DFT results

According to TASK, Li₂AgAsSeS₃ [Cm, No. 8] (+1.2% isotropic strain within the (100) plane) has a calculated smallest direct gap of 2.395 eV.